Simulation summary

PET-MAD-S 1.6+D3(BJ) (machine-learned potential) run on In2Al2PAs3 [Cm] finished: heat of formation = -0.48 eV per atom
LDA run on MoTe2 [P21/m], sheet, 1 layer (remark: doubtful: it includes the strain energy of another functional's geometry) finished: heat of formation = -0.18 eV per atom
PBEsol run on La2Zn [I4/mcm] finished: heat of formation = -0.16 eV per atom
PET-MAD-S 1.6 (machine-learned potential) run on Al4AsP3 [P-43m] finished: heat of formation = -0.70 eV per atom
r²SCAN run on AlGa3N4 [P3m1] (remark: doubtful: it includes the strain energy of another functional's geometry) finished: heat of formation = -0.85 eV per atom
LDA run on chalcopyrite CuInSe2 [I-42d] finished: heat of formation = -0.36 eV per atom [measured: formation enthalpy = -200 kJ/mol]
AM05 run on Ta3NbN4 [C2] finished: heat of formation = -1.44 eV per atom
r²SCAN run on ScNbSi2 [Pmn21] (remark: doubtful: it includes the strain energy of another functional's geometry) finished: heat of formation = -0.78 eV per atom
PBEsol run on Rb3Cr2Cl9 [P63/mmc] finished: heat of formation = -1.59 eV per atom
MACE-MPA-0+D3(BJ) (machine-learned potential) run on ScIn2AlO6 [R3] finished: heat of formation = -2.61 eV per atom
LDA run on WMoS4 [Cm] (remark: doubtful: it includes the strain energy of another functional's geometry) finished: heat of formation = -1.06 eV per atom
PBEsol run on CdBi2O6 [Pmn21] finished: heat of formation = -0.83 eV per atom